Computed values

Task: estimate the optB86b-vdW result for half-Heusler HfNiSi ([001] axis strained uniaxially by +0.75%).
Answer: elastic strain energy 0.596 meV per atom and tension-positive uniaxial stress 1.663 GPa

Q: What does DFT-LDA give for Ga2AlAs2Sb [Imm2] (-1.5% uniaxial strain along [100])?
A: The elastic strain energy is 1.883 meV per atom and the tension-positive uniaxial stress is -1.629 GPa.